Simulation summary

1. BaPd5 (space group P6/mmm, hexagonal), strontium-on-barium substitution, 1 out of 6: r2SCAN+D3(BJ)+SOC (remark: doubtful: it includes the strain energy of another functional's geometry) substitution energy -0.10 eV
2. MgS (space group Pmmn, orthorhombic), calcium-on-magnesium substitution (site 2 of 2), 1 out of 24: PET-OMat-S (machine-learned potential) substitution energy -0.79 eV
3. delta3-MoN, lanthanum-on-molybdenum substitution (site 1 of 2), 1 out of 16: r2SCAN+SOC substitution energy 2.00 eV
4. WRh3 (space group P63/mmc, hexagonal), chromium-on-rhodium substitution, 1 out of 18: GGA-PBEsol substitution energy 0.51 eV
5. Mg2SnGeN4 (space group Pmn21), Si substituting for Sn, 1 in 4: PET-OMat-S (machine-learned potential) substitution energy -2.59 eV
6. Ta2Ru (space group P-3m1, trigonal), gold-on-ruthenium substitution, 1 out of 12: r²SCAN substitution energy 1.90 eV
7. TiCr2 (space group Fd-3m), Rh substituting for Ti, 1 in 8: PET-OMat-S (machine-learned potential) substitution energy 0.00 eV
8. CdZn4S2Se3 (space group Imm2, orthorhombic), iodine-on-sulfur substitution (next to 4 Zn), 1 out of 6: LDA (remark: doubtful: it includes the strain energy of another functional's geometry) substitution energy 2.12 eV
9. Mg3Hg2Se5 (space group I-4m2, tetragonal), antimony-on-selenium substitution (next to 4 Hg), 1 out of 25: HSE06 (remark: doubtful: a missing or small moment may come from starting with too little spin, or none) substitution energy 1.91 eV
10. Pd7ZnSb2As2 (space group C2/m, monoclinic), indium-on-zinc substitution, 1 out of 4: GGA-PBEsol substitution energy -0.56 eV
11. rutile VO2 (space group P42/mnm), Ti substituting for V, 1 in 8: optB88-vdW (remark: doubtful: it includes the strain energy of another functional's geometry) substitution energy -1.85 eV
12. In3Ga3N5As (space group P3m1, trigonal), carbon-on-nitrogen substitution (site 2 of 5), 1 out of 20: PBEsol+D3 (remark: doubtful: it includes the strain energy of another functional's geometry) substitution energy 2.67 eV
13. rhombohedral Bi (space group R-3m), Rh substituting for Bi, 1 in 32: r2SCAN+SOC (remark: doubtful: it includes the strain energy of another functional's geometry) substitution energy 1.36 eV
14. BeP2 (space group C2/c), Cl substituting for P (site 1 of 5), 1 in 48: r2SCAN+rVV10 (remark: doubtful: it includes the strain energy of another functional's geometry) substitution energy 1.36 eV
15. KBS2 (space group R-3c, rhombohedral), sodium-on-potassium substitution, 1 out of 6: PET-OMAD-S (machine-learned potential) substitution energy 0.47 eV
16. Ti3MnRh2 (space group P4/mmm), W substituting for Ti (14-fold site), 1 in 12: GGA-PBEsol substitution energy 1.46 eV